Ba7Fe7F34 (C2/m) | r²SCAN+U | calculated least direct gap: 1.07 eV